amorphous oxide of In and Ga in the atomic ratio 1:5, Ga atom (bonded to 4 O; to 5 O without the defect; 2.26 Å from the defect) at an O vacancy (charge +2; the missing O was bonded to 3 Ga; nearest metals Ga at 2.2 Å, Ga at 2.3 Å, Ga at 2.3 Å, Ga at 3.4 Å and In at 3.4 Å); HSE06 on r²SCAN geometries (remark: such values missed their lab check; a learned potential made the glass); ⁷¹Ga quadrupole coupling constant (C_Q): 17.8 MHz
amorphous In-Ga-Zn oxide (In:Ga:Zn = 1:4:1), Ga atom (bonded to 4 O; 2.74 Å from the defect) at interstitial H (charge -1; as H on metal; nearest metals Ga at 1.7 Å, Ga at 1.8 Å, Ga at 2.7 Å, Ga at 2.9 Å and Zn at 3.2 Å); r2SCAN meta-GGA (remark: such values missed their lab check; a learned potential made the glass; usually not the lowest form at this charge); ⁷¹Ga quadrupole coupling constant (C_Q): 19.5 MHz; EFG asymmetry parameter η: 0.25
amorphous In-Ga oxide (In:Ga = 1:2), Ga atom (bonded to 4 O at 1.78 to 1.93 Å), defect-free, quenched sample 4; r²SCAN with semicore states (remark: such values missed their lab check; a learned potential made the glass); ⁷¹Ga quadrupole coupling constant (C_Q): 21.9 MHz
amorphous oxide of Ga and Zn in the atomic ratio 2:1, Ga atom (bonded to 4 O; 3.69 Å from the defect) at interstitial H (charge -1; as H on metal; nearest metals Ga at 1.6 Å, Zn at 1.8 Å, Ga at 2.9 Å, Ga at 3.2 Å and Zn at 3.2 Å); HSE06 on r²SCAN geometries (remark: such values missed their lab check; a learned potential made the glass; usually not the lowest form at this charge); ⁷¹Ga quadrupole coupling constant (C_Q): 16.1 MHz
Ga₂O₃ (amorphous), Ga atom (bonded to 4 O; to 5 O without the defect; 2.78 Å from the defect) at interstitial H (charge -1; as a hydroxyl; nearest metals Ga at 2.4 Å, Ga at 2.6 Å, Ga at 2.6 Å, Ga at 2.7 Å and Ga at 2.8 Å); HSE06 on r²SCAN geometries (remark: such values missed their lab check; a learned potential made the glass; metals trap two of the electrons; includes a lasting rearrangement of the glass); ⁷¹Ga quadrupole coupling constant (C_Q): 8.2 MHz